Simulation summary

Q: What does harmonic transition-state theory on optB88-vdW//rev-vdW-DF2 give for *CHC + *O → *C2 + *OH on Mo(110) (remark: the same calculation in rev-vdW-DF2 missed its lab check on barriers)?
A: The 200 °C forward rate constant per site at unit coverages, log10(k/s⁻¹) is -4.5, the 300 °C forward rate constant per site at unit coverages, log10(k/s⁻¹) is -1.4, the 400 °C forward rate constant per site at unit coverages, log10(k/s⁻¹) is 0.8 and the log10 of the reverse rate constant in s⁻¹ at 300 °C, per site at unit coverages is 7.1.

Q: What does harmonic transition-state theory on r2SCAN+rVV10//rev-vdW-DF2 give for the reaction cyclo[CH2CH2CH2CH2CH2CH2CH2CH2]* → cyclo[CH2CH2CH2CH2CH2CH2CH2CH]* + H* on Ru(0001) (remark: the same calculation in rev-vdW-DF2 missed its lab check on barriers)?
A: The 200 °C forward rate constant, log10(k/s⁻¹) is 6.5, the 300 °C forward rate constant, log10(k/s⁻¹) is 7.6, the 400 °C forward rate constant, log10(k/s⁻¹) is 8.4, the log10 of the reverse rate constant in s⁻¹ at 300 °C, per site at unit coverages is 4.6 and the reactive sticking coefficient at 300 °C (log10) is -0.1.

Task: estimate the harmonic transition-state theory on r2SCAN+rVV10//rev-vdW-DF2 result for the reaction Rh(CH2CHCH2)* → Rh(CH2CHCH)* + H* on Rh(211) (remark: the same calculation in rev-vdW-DF2 missed its lab check on barriers; the slab's lower magnetic state isn't used).
Answer: 200 °C forward rate constant, log10(k/s⁻¹) 8.9, 300 °C forward rate constant, log10(k/s⁻¹) 9.6, 400 °C forward rate constant, log10(k/s⁻¹) 10.1 and log10 of the reverse rate constant in s⁻¹ at 300 °C, per site at unit coverages 8.1